{"formula": "Ru(0001) bearing 1.0 terrace Cl per nm²", "case": "etch step *RuO2 + *Cl → RuO2Cl(g) (the Ru is an adatom, and takes Cl from the terrace), 1.01 nm² supercell", "xc": "rev-vdW-DF2//r2SCAN+rVV10", "remark": "not checked against measurements; the open-shell product is less sure", "ΔE_rxn including desorption of the products [eV]": 5.17, "E_des of the product from its lowest-energy adsorbed state found [eV]": 4.56}